Computed values

S at the Σ7 (21-30)[0001] STGB in hcp Ru, segregant areal density 1.64 nm^-2; RPBE (remark: the same calculation in r2SCAN missed its lab check); min. E_seg, E(most stable segregation site) − E(most stable site in bulk Ru): -2.24 eV